r2SCAN+rVV10 predicts that a cluster of 3 Cu atoms on graphene (lowest-energy structure lying parallel to the surface) has a minimum Cu–Cu distance within the cluster of 2.34 Å, a min. distance to a surface carbon atom of 2.24 Å, a Q_Bader of the cluster of 0.75 e, a cluster-projected net spin moment, Hirshfeld scheme of 0.0 μB and an adhesion energy relative to the free cluster frozen in its supported geometry (positive = bound) of 1.11 eV.
r2SCAN+rVV10 gives a 6-atom Cu cluster on Cu(111) (lowest heaped or upright form) a minimum Cu–Cu distance within the cluster of 2.34 Å, a min. distance to a surface copper atom of 2.33 Å, a Q_Bader of the cluster of 0.03 e, a cluster-projected net spin moment, Hirshfeld scheme of 0.0 μB and an adhesion energy relative to the free cluster frozen in its supported geometry (positive = bound) of 9.16 eV.
r2SCAN+rVV10 gives Cu ad-cluster of 6 atoms on Mo(110) (lowest-energy structure lying parallel to the surface) a minimum Cu–Cu distance within the cluster of 2.52 Å, a min. distance to a surface molybdenum atom of 2.44 Å, a Q_Bader of the cluster of -1.36 e, a cluster-projected net spin moment, Hirshfeld scheme of 0.0 μB and an adhesion energy relative to the free cluster frozen in its supported geometry (positive = bound) of 14.44 eV.
r2SCAN+rVV10 gives a 2-atom Cu cluster on α-cristobalite SiO2(101) with 4.9 Si-CH3 per nm² (lowest heaped or upright form) a minimum Cu–Cu distance within the cluster of 2.19 Å, a min. distance to a surface oxygen atom of 2.00 Å, a Q_Bader of the cluster of 0.01 e, a cluster-projected net spin moment, Hirshfeld scheme of 0.0 μB and an adhesion energy relative to the free cluster frozen in its supported geometry (positive = bound) of 1.01 eV.
r2SCAN+rVV10 gives a 3-atom copper cluster adsorbed on the hydrogen-passivated Si0.5Ge0.5(100)-(2×1) surface (one H on every dimer atom) (lowest-energy structure lying parallel to the surface) (remark: the flat form isn't level) a minimum Cu–Cu distance within the cluster of 2.36 Å, a min. distance to a surface hydrogen atom of 1.71 Å, a Q_Bader of the cluster of 0.09 e, a cluster-projected net spin moment, Hirshfeld scheme of 0.2 μB and an adhesion energy relative to the free cluster frozen in its supported geometry (positive = bound) of 4.04 eV.
r2SCAN+rVV10 gives a 2-atom Cu cluster on bare W-terminated WC(0001) (lowest-energy structure lying parallel to the surface) a minimum Cu–Cu distance within the cluster of 2.62 Å, a min. distance to a surface tungsten atom of 2.47 Å, a Q_Bader of the cluster of -0.52 e, a cluster-projected net spin moment, Hirshfeld scheme of 0.0 μB and an adhesion energy relative to the free cluster frozen in its supported geometry (positive = bound) of 5.91 eV.
DFT-PBEsol predicts that a 3-atom Cu cluster on bare β-Mo2N(001) (lowest heaped or upright form) has a minimum Cu–Cu distance within the cluster of 2.28 Å, a min. distance to a surface nitrogen atom of 1.94 Å, a Q_Bader of the cluster of 0.14 e, a cluster-projected net spin moment, Hirshfeld scheme of 0.0 μB and an adhesion energy relative to the free cluster frozen in its supported geometry (positive = bound) of 4.32 eV.
r2SCAN+rVV10 predicts that a 3-atom Cu cluster on bare TiN(100) (lowest flat-lying form) has a minimum Cu–Cu distance within the cluster of 2.35 Å, a min. distance to a surface nitrogen atom of 1.99 Å, a Q_Bader of the cluster of -0.33 e, a cluster-projected net spin moment, Hirshfeld scheme of 0.0 μB and an adhesion energy relative to the free cluster frozen in its supported geometry (positive = bound) of 4.56 eV.
r2SCAN+rVV10 gives Cu5 cluster adsorbed on monolayer MoSe2 (lowest-energy structure lying parallel to the surface) a minimum Cu–Cu distance within the cluster of 2.34 Å, a min. distance to a surface selenium atom of 2.35 Å, a Q_Bader of the cluster of 0.43 e, a cluster-projected net spin moment, Hirshfeld scheme of 0.6 μB and an adhesion energy relative to the free cluster frozen in its supported geometry (positive = bound) of 3.04 eV.
r2SCAN+rVV10 predicts that a cluster of 4 Cu atoms on adsorbate-free Si(100) in the p(2×2) buckled-dimer reconstruction (lowest-energy 3D or upright configuration) (remark: an atom lies within the surface) has a minimum Cu–Cu distance within the cluster of 2.40 Å, a min. distance to a surface silicon atom of 2.28 Å, a Q_Bader of the cluster of -0.02 e, a cluster-projected net spin moment, Hirshfeld scheme of 0.0 μB and an adhesion energy relative to the free cluster frozen in its supported geometry (positive = bound) of 9.26 eV.
r2SCAN+rVV10 predicts that a 2-atom Cu cluster on monolayer WSe2 (lowest flat-lying form) has a minimum Cu–Cu distance within the cluster of 2.29 Å, a min. distance to a surface selenium atom of 2.42 Å, a Q_Bader of the cluster of 0.28 e, a cluster-projected net spin moment, Hirshfeld scheme of 0.0 μB and an adhesion energy relative to the free cluster frozen in its supported geometry (positive = bound) of 1.34 eV.
r2SCAN+rVV10 predicts that a 3-atom Cu cluster on bare CoSi2(111), ending in a Si-Co-Si trilayer (lowest-energy structure lying parallel to the surface) has a minimum Cu–Cu distance within the cluster of 2.60 Å, a min. distance to a surface cobalt atom of 2.30 Å, a Q_Bader of the cluster of 0.09 e, a cluster-projected net spin moment, Hirshfeld scheme of 0.0 μB and an adhesion energy relative to the free cluster frozen in its supported geometry (positive = bound) of 9.85 eV.